Computed values

[transition-state theory on r2SCAN+rVV10 (no better than guessing on published processes)] a-MoO3 vs. a-SiO2 substrate pair (the former modeling Mo native oxide with 4.1 OH/nm², the latter with 4.1 OH/nm²), initial uptake of tricarbonyl(trimethylenemethane)ruthenium after the inhibitor trimethoxy(propyl)silane (100 Pa; a full layer wherever it stays), precursor partial pressure 10 Pa (remark: this method missed its lab check on sticking probabilities; first steps on ideal surfaces, not a film's selectivity; one patch of a glass that a learned potential made; the limits are for a further step that takes 1 s or no time; the reference surface relaxed to a lower form; the slab has a lower form; this approach missed its lab check on selectivity; uptake on oxidised Mo is rough): lower limit of log10 of the uptake rate on oxidized Mo over that on SiO2 at 250 °C = 1.4, lower limit of log10 of the uptake rate on oxidized Mo over that on SiO2 at 350 °C = -0.6, upper bound on log10(rox-Mo/r_SiO2) at 250 °C = 2.9, upper bound on log10(rox-Mo/r_SiO2) at 350 °C = 5.3